| formula | space group | case | theory | result |
|---|---|---|---|---|
| Al2AsSb | P3m1 | - | PBEsol on HSE06 bands + SOC | hole mobility at 300 K (in the basal plane) 909.6 cm²/(V s); hole mobility at 300 K (along c) 174.2 cm²/(V s); hole mobility at 300 K (in the strained plane, on average) 909.6 cm²/(V s); hole mobility at 300 K (normal to the strained plane) 174.2 cm²/(V s) |
| LaHAt2 | P63/mmc | - | HSE06+D3 | calculated band gap 3.6 eV |
| W3MoSe2Te6 | P3m1 | under uniaxial strain of -1.2% in the [1-100] direction | r²SCANh | calculated band gap 0.7 eV |
| 2H-WS2 | - | +1.5% equibiaxial strain in (0001) | r²SCAN+D3(BJ) | strain normal to the (0001) plane -0.533 % |